First-principles data

When the reaction MeSO3H → O3SMe* + H* (by O-H scission; MeSO3H = methanesulfonic acid) on bare ruthenium(0001) (simulation cell cross-section 1.01 nm²) is calculated with optB88-vdW//r2SCAN+rVV10 (remark: r2SCAN+rVV10 missed its lab check on barriers), the transition-state energy (relative to the separated reactants) is -0.79 eV.